Computed values

We ran HSE06 on r2SCAN geometries on an O atom (bonded to 1 Ga and 3 Zn; 3.33 Å from the defect) at an O vacancy holding one H (charge +1; as H on metal; the missing O was bonded to 2 Ga and 2 Zn; nearest metals Zn at 1.8 Å, Ga at 1.9 Å, Ga at 2.4 Å, Zn at 2.4 Å and Ga at 3.5 Å) in amorphous In-Ga-Zn oxide (In:Ga:Zn = 1:3:6) (remark: such values missed their lab check; a learned potential made the glass) and found that its NQCC C_Q for ¹⁷O is -2.68 MHz.
When a Ga atom (bonded to 4 O; 3.50 Å from the defect) at an O vacancy with one H 3.5 Å away (charge -1; as H on metal; the missing O was bonded to 2 Ga and 1 Zn; the metals nearest to the vacant site are Ga at 1.3 Å, Ga at 1.8 Å, Zn at 2.1 Å, Ga at 3.2 Å and Ga at 3.5 Å) in gallium zinc oxide (amorphous, 2 Ga per 1 Zn) is calculated with r²SCAN (remark: such values missed their lab check; a learned potential made the glass; metals trap two of the electrons), the ⁷¹Ga quadrupole coupling constant (C_Q) is -14.6 MHz and the ηQ is 0.81.
When the removal of one surface atom as NH3(g) on β-Si3N4(0001) surface with OH and NH densities of 6.0 and 6.0 per nm², after 5.3 HF per nm² were adsorbed (1.50 nm² surface cell) is calculated with r2SCAN+rVV10 (remark: not checked against measurements; a rebuilt layer, which a real surface needn't reach; an upper bound; the starting surface has a lower form), the energy cost of removal at the easiest site found, with any ligands abstracted from the surface is 0.58 eV.
When F replacing O next to interstitial H (F_O–H_i) in wurtzite beryllium monoxide (charge 0, atom: Be with 1 F at 1.56 Å and 3 O at 1.62 Å, 1.6 Å from the defect) is calculated with r2SCAN ΔSCF (remark: such values missed their lab check, which had only other elements; functionals differ on Be's initial-state shifts), the initial-state Be 1s binding-energy shift with respect to the pristine crystal is 0.26 eV and the final-state contribution to the Be 1s core-level shift relative to the perfect crystal is 0.16 eV.
When the reaction of adsorbed MoOCl4 with adsorbed H to give adsorbed MoOCl3 and adsorbed HCl on Mo(321) pre-covered with 10.8 H atoms per nm² (surface cell area 1.11 nm²) is calculated with harmonic transition-state theory on RPBE//rev-vdW-DF2 (remark: it may split as it lands; close to its periodic image, so may depend on the cell's size; the path's real top is probably higher; only an estimate, as no saddle converged; may be too fast, as any rise to the separated fragments isn't counted; further bonds break past the saddle), the log₁₀(k1/s⁻¹), forward step, per site with θ = 1 for each adsorbed reactant, T = 200 °C is 4.7, the log₁₀(k1/s⁻¹), forward step, per site with θ = 1 for each adsorbed reactant, T = 300 °C is 6.4 and the log₁₀(k1/s⁻¹), forward step, per site with θ = 1 for each adsorbed reactant, T = 400 °C is 7.6.
We ran r2SCAN + T-matrix and Boltzmann transport on C on O's site in rutile SnO2 (P42/mnm) (charge -1, 1 unpaired electron, no free-carrier scattering, 1e20 defects/cm³) (remark: this method missed its lab check on dopants that give free carriers; the defect's scattering is probably a little low; leaves out scattering by the defect's spin or reorientation) and found that its average phonon-defect scattering rate at 1.5 THz due to force-constant changes only is 0.26 ns⁻¹, its average phonon-defect scattering rate at 2 THz due to force-constant changes only is 0.90 ns⁻¹, its average phonon-defect scattering rate at 3 THz due to force-constant changes only is 11 ns⁻¹, its average phonon-defect scattering rate at 4 THz due to force-constant changes only is 26 ns⁻¹, its average phonon-defect scattering rate at 6 THz due to force-constant changes only is 26 ns⁻¹ and its average phonon-defect scattering rate at 8 THz due to force-constant changes only is 49 ns⁻¹.
When the wet-etch step in which HF in water breaks the Si-O bond of the SiO2 cluster model SiF3-OSiH3 (microsolvated by 4 extra waters, 1 mol/L etchant, associative route) is calculated with ωB97M-V/SMD//B3LYP-D4 (remark: this method missed its lab check; in ωB97M-V/SMD it lies below a neighboring minimum, so is no barrier from that side), the free energy of the H-transfer transition state TS3 relative to the isolated reactants at 25 °C is 0.8 kJ mol⁻¹.
We ran B2GP-PLYP-D3(BJ)//ωB97X-D3(BJ) on the gas-phase dissociative ionization e⁻ + NbF5(NHMe2) → NbF5⁺ + HNMe2 + 2 e⁻ (remark: not checked against measurements) and found that its thermochemical reaction threshold ΔE(0 K) is 14.68 eV.
When Si replacing Al next to a vacancy on the O sublattice (Si_Al–V_O) in rhombohedral lanthanum aluminium oxide (R-3c, No. 167) (charge +1, atom: Si with 5 O at 1.81 to 1.83 Å, part of the defect) is calculated with PBEsol ΔSCF on r2SCAN geometries (remark: such values missed their lab check; the frozen core may make Si's shifts 10 to 20% too large), the Si 2p core-level shift with respect to Si_Al in the +1 charge state is -0.91 eV.
We ran PBEsol ΔSCF on r2SCAN+rVV10 geometries on a Cl atom (bonded to Mo, and to Ti of the surface; Cl-Mo 2.86 Å, Cl-surface Ti 2.39 Å) of intact adsorbed MoOCl4 on bare TiO2 anatase (101) surface (θ = 0.86 nm⁻²) (remark: its lab check passed, but had no case like this; partly dissociated, with a bond stretched by over 18%; at best metastable, as a reacted form is lower) and found that its binding energy Eb of the chlorine 2p3/2 level with respect to the vacuum level of the surface without adsorbates (calibrated to one measured line) is 203.35 eV.
We ran TASK on an O vacancy with added 2 H near the interface of monoclinic HfO2(001) on amorphous SiO2 (6.2 Å into the amorphous SiO2 from interface 1) (remark: one site in one model; one charge is only metastable; its depth differs with its charge; the same calculation in HSE06 missed its lab check) and found that its +1/0 transition energy with respect to the valence-band top of monoclinic HfO2 is -0.33 eV.
We ran harmonic transition-state theory on RPBE//rev-vdW-DF2 on the reaction Rh(CH2CHCH2)(CO)2* + H* → Rh(CO)2* + CH3CHCH2* on Si-terminated MnP-type RhSi(011) (axes b < a < c) precovered with 12.6 H per nm² (surface cell area 1.58 nm²) (remark: the layer rearranges into a higher form than its reference, and a lower one may exist; the barrier may be too low, as DFT didn't follow the whole path; DFT didn't follow the whole path; may be too fast, as any rise to the separated fragments isn't counted) and found that its log₁₀(k1/s⁻¹), forward step, per site with θ = 1 for each adsorbed reactant, T = 200 °C is 3.1, its log₁₀(k1/s⁻¹), forward step, per site with θ = 1 for each adsorbed reactant, T = 300 °C is 4.9 and its log₁₀(k1/s⁻¹), forward step, per site with θ = 1 for each adsorbed reactant, T = 400 °C is 6.2.
When an O atom (in C11H10Co2O5; bonded to C; O-C 1.14 Å) of the adsorbed product of the step CCTBA → CO* + C11H10Co2O5* (CCTBA dissociates at its Co-C bond) on clean Cu(111) surface (θ = 1.14 nm⁻²) is calculated with r2SCAN ΔSCF on r2SCAN+rVV10 geometries (remark: not checked against measurements; the product may have lower forms; a charge-transfer final state, so the main line may lie higher), the ΔEB(O 1s) + Φ(adsorbate-free surface), relative to gaseous Co2(CO)6(HC≡CtBu), O bonded to C is -1.57 eV and the final-state (screening) part of the O 1s shift (relative to O bonded to C in gaseous CCTBA, after adding the adsorbate-free surface's work function) is -1.95 eV.
We ran r2SCAN+rVV10 on the reaction Si-H + CH3OH → Si-OCH3 + H2 of one molecule with one Si-H bond in a-SiC:H with 42 at.% H (modeled as Si40C44H60) (at one 1.48 Å bond picked as typical, with the attacked Si bonded to 1 H, 1 C and 2 Si, and the leaving H to 1 Si, in the product) (remark: the glass is a bond-switching model) and found that its distance from the molecule-derived O to the attacked Si site is 1.69 Å.
When the reaction In(dmae)* + F* + Hdmae(g) → In(dmae)2* + HF(g) (dmae = 2-dimethylaminoethoxide) at a top In atom (originally bonded to 3 O and 3 F) on fluorine-terminated bixbyite-type In2O3(111) with a F surface density of 3.4 nm⁻² (1.78 nm² surface cell) is calculated with RPBE//r2SCAN+rVV10 (remark: not checked against measurements; a state may be metastable; crowded by its periodic images), the ΔE of ligand uptake is 1.27 eV.
We ran ωB97X-D3(BJ) on the reactant complex of the gas-phase abstraction Rh(Me-amd)(CO)2 + O → Rh(CH3NC(CH3)NCH2)(CO)2 + OH (triplet; Me-amd: N,N'-dimethylacetamidinate) and found that its C-H internuclear distance for the bond broken in going from reactants to products is 1.10 Å, its Mayer bond order (MBO) of the C–H bond cleaved during the reaction is 0.95, its distance between the O and H atoms that become bonded in the reaction is 3.00 Å and its Mayer bond order of the O–H bond formed in the reaction is 0.00.
We ran HSE06 on Mg replacing B next to a vacancy on the B sublattice (Mg_B–V_B) in zinc-blende boron nitride (in the energetically most favorable arrangement on its migration route) (remark: the pair may not be bound; not checked against measurements) and found that its relaxation volume at charge -4, Fermi level at the top of the valence band is 14.7 Å3 and its relaxation volume for q = -4, EF at the CBM is 12.5 Å3.
We ran HSE06 on r2SCAN geometries on an O atom (bonded to 2 In, 1 Ga and 1 Zn; 3.16 Å from the defect) at an O vacancy with one H 2.0 Å away (charge -1; as H on metal; the missing O was bonded to 3 In; the metals nearest to the vacant site are In at 1.7 Å, In at 1.7 Å, In at 2.2 Å, Ga at 3.6 Å and Ga at 3.6 Å) in amorphous oxide with a metal composition of In:Ga:Zn = 3:1:2 (remark: such values missed their lab check; a learned potential made the glass; metals trap two of the electrons, and in HSE06 such forms are almost never as stable as charge +1) and found that its NQCC C_Q for ¹⁷O is 4.54 MHz.
We ran r²SCAN on an O atom (bonded to 3 In and 1 Ga; 3.12 Å from the defect) at an O vacancy (charge +2; the missing O was bonded to 3 In; nearest metals In at 2.3 Å, In at 2.5 Å, In at 2.8 Å, In at 3.0 Å and In at 3.1 Å) in amorphous oxide with a metal composition of In:Ga:Zn = 4:1:1 (remark: such values missed their lab check; a learned potential made the glass) and found that its NQCC C_Q for ¹⁷O is -2.15 MHz and its ηQ is 0.85.
When scandium ad-atom on a single freestanding sheet of 2H-phase MoSe2 is calculated with rev-vdW-DF2 (remark: such values missed their lab check), the (2+/+) charge transition level above the VBM is -0.06 eV, the (2+/+) charge transition level below the CBM is 1.55 eV and the (+2/+1) charge transition level relative to the vacuum level is -5.59 eV.
We ran HSE06 ΔSCF on a C atom (bonded to 4 Si at 1.87 to 1.97 Å; 3.1 Å from the defect's centre; 1.3 Å into the 4H-SiC from the interface at the Si face (0001) of 4H-SiC) at a C vacancy (charge +2; 3.8 Å into the 4H-SiC from the interface at the Si face (0001) of 4H-SiC) in a stack of SiO2 on 4H-SiC(0001) and (000-1) (remark: atoms' shifts narrowly missed their lab check; one small model of the interface) and found that its C 1s binding energy shift with respect to the average in the interior of defect-free 4H-SiC is 1.17 eV.
We ran r2SCAN with a full core hole on an O atom (neighbours Ga at 1.84 Å (which has 4 O), Ga at 2.05 Å (5 O), Zn at 2.14 Å (5 O), Zn at 2.34 Å (4 O)) in amorphous oxide with a metal composition of In:Ga:Zn = 2:3:1 (no defects, quench #3, broadening = 1 eV, energy calibrated to expt. ZnO peak) (remark: such values missed their lab check; a learned potential made the glass) and found that its leading-edge position of the O K-edge XAS at σ_abs = 0.25 Mb is 532.15 eV, its center of gravity of the O K-edge absorption from 528 to 548 eV is 538.36 eV, its O K-edge XANES peak energy (peak 1 of 3) is 534.5 eV, its O K-edge XAS peak position (peak 2 of 3) is 539.4 eV and its O K-edge XANES peak position (peak 3 of 3) is 541.3 eV.
We ran DD-r2SCAN on a Zn-on-Ga antisite defect next to a vacancy on the Ga sublattice (Zn_Ga–V_Ga) in indium gallium zinc oxide (P2/m, No. 10) (ordered cation arrangement, net magnetization 0 μB (q = -2), 1 μB (q = -3), local-minimum rather than ground-state structure for q = -2) (remark: one charge is never the lowest (negative U); may be a broken-symmetry spin state; the pair isn't bound at some charges; the carrier changes its orbital on the way; such barriers missed their lab check, and real ones can be far lower) and found that its Eb (Marcus), hole capture, q = -3 is 0.20 eV.
We ran r2SCAN-D4/SMD//B3LYP-D4 on the wet-etch step in which HF in water breaks the W-O bond of the WO3 cluster model WO2(OH)-OWO2OH (1 further explicit water, [etchant] = 1 M, path with the metal binding the incoming group first) (remark: this method missed its lab check; includes the metal's uptake of water; the metal may hold too few waters; forms with a further bridge, which can be much lower, were left out) and found that its free energy of the pre-reaction complex with respect to the isolated reactants at 25 °C is 5.5 kJ mol⁻¹, its ΔG_TS1 referenced to the separate reactants (W–F bond making and H transfer, T = 25 °C) is 7.1 kJ mol⁻¹, its Gibbs free energy change from the separated reactants to the bond-intact intermediate bearing a new non-water ligand on the metal center at 25 °C is -40.3 kJ mol⁻¹ and its relative Gibbs energy of the post-reaction complex (25 °C, separated reactants as zero) is -5.0 kJ mol⁻¹.
When chd adsorbed on Ir(111) precovered with 1.9 hfac per nm² (1.61 nm² cell, chd: 1,3-cyclohexadiene, hfac: hexafluoroacetylacetonate) is calculated with r2SCAN+rVV10//rev-vdW-DF2 (remark: the same calculation in rev-vdW-DF2 missed its lab check on clean surfaces; the clean surface's cell may differ in width), the adsorption energy penalty vs. the clean surface (positive = weaker binding) is -0.02 eV.
When an O atom (bonded to 4 Zn at 1.97 to 2.04 Å) in indium zinc oxide (amorphous, 1 In per 5 Zn) (quenched sample no. 6, free of defects) is calculated with r2SCAN with semicore states (remark: such values missed their lab check; a learned potential made the glass), the NQCC C_Q for ¹⁷O is 2.71 MHz.
When Hf0.5Zr0.5O2 in the monoclinic P21/c phase with cation-site fractions of 3.12% Al and 3.12% Gd and a compensating O-site vacancy fraction of 1.56% (fully relaxed, single Hf15Zr15AlGdO63 SQS) is calculated with r2SCAN+rVV10, the ECN of Gd is 6.7, the average bond length lav of Gd is 2.284 Å, the ECN of O is 3.4 and the average bond length lav of O is 2.126 Å.
When Li on Al's site next to interstitial H in wurtzite AlN (P63mc) (charge 0, spin 1/2, about Cs symmetry, nucleus: Al with 4 N at 1.88 to 1.90 Å, 4.63 Å from the atom with the most spin, mean of 2 alike) is calculated with DD-PBE0 on HSE06 geometries, the quadrupole coupling constant CQ(²⁷Al) is -2.09 MHz and the spin-up minus spin-down electron count in the atom's Voronoi cell is 0.003 electrons.
When InN (hexagonal, P63mc) with 6.25% Si occupancy on the In site (2.0×10²¹ cm⁻³) (neutral dopants arranged periodically, fixed undoped r2SCAN cell, without spin-orbit interaction) is calculated with r²SCAN (remark: not checked against measurements), the EF relative to the CB edge (undoped host, rigid bands, equal number of added electrons) is 2.065 eV and the rigid-band DOS at EF of the host at the same n-type carrier concentration is 3e+21 per eV per cm³.
When Au diffusing interstitially in theta-aluminum(III) oxide (path: the lowest for long-range travel along one line, charge +1) is calculated with r²SCAN (remark: a rival form or path lies close; not checked against measurements), the migration barrier at a hydrostatic volumetric strain of -1.5% is 0.431 eV, the migration barrier at a hydrostatic volumetric strain of +1.5% is 0.390 eV, the hopping barrier for (001) biaxial strain of -2% is 0.430 eV, the hopping barrier for (001) biaxial strain of +2% is 0.388 eV, the migration barrier Em, uniaxially stressed along [100] to -1% strain is 0.378 eV and the migration barrier Em, uniaxially stressed along [100] to +1% strain is 0.446 eV.
We ran rev-vdW-DF2 on the decomposition of surface-bound HCHO to surface-bound HCO and H on Rh(111) with 9.9 coadsorbed CO per nm² (surface cell area 1.01 nm²) (remark: not checked against measurements) and found that its ΔE of reaction with adsorbates at infinite separation is -0.23 eV.
When the conversion of H2O2 and SiF(OH)3 to H2O and SiF(OH)2(OOH) in an aqueous medium (purely implicit solvation in pure water, undissociated molecules at 1 M) is calculated with DLPNO-CCSD(T)/CBS//B3LYP-D4 plus ωB97M-V/SMD solvation (remark: checked against only a few measurements), the reaction Gibbs energy ΔrG at 25 °C is 29.1 kJ mol⁻¹.